Simulation summary

1. amorphous form of InGaZnO₄, O atom (of a hydroxyl; neighbours Zn at 2.01 Å (which has 4 O), Zn at 2.02 Å (5 O), In at 2.17 Å (6 O); H at 1.002 Å; 1.0 Å from the defect) at an O vacancy holding two H (charge +2; as one H on metal and a hydroxyl; the missing O was bonded to 1 In, 1 Ga and 1 Zn; nearest metals Ga at 1.8 Å, In at 2.4 Å, Zn at 2.5 Å, Zn at 3.0 Å and Ga at 3.6 Å): HSE06 on r2SCAN geometries (remark: such values missed their lab check; a learned potential made the glass) ¹⁷O C_Q -4.52 MHz, asymmetry ηQ of the quadrupole coupling tensor 0.30
2. the reaction CH3NC(CH2)NCH3* + O* → CH3NC(CH2)NCH2* + OH* on Ru(10-11): harmonic transition-state theory on RPBE//rev-vdW-DF2 log10 of the site-normalized forward rate constant in s⁻¹ at unit coverages, 200 °C -0.4, log10 of the site-normalized forward rate constant in s⁻¹ at unit coverages, 300 °C 1.9, log10 of the site-normalized forward rate constant in s⁻¹ at unit coverages, 400 °C 3.5, 300 °C reverse rate constant per site at unit coverages, log10(k/s⁻¹) 5.8